Simulation summary

When NiPt2(001) in I4/mmm (16.5 Å film) is calculated with rVV10 (remark: doubtful), the MCA energy (positive for easy-axis anisotropy) is -0.180 meV per atom and the MAE per unit area of the film (positive for easy axis) is -3.342 mJ/m².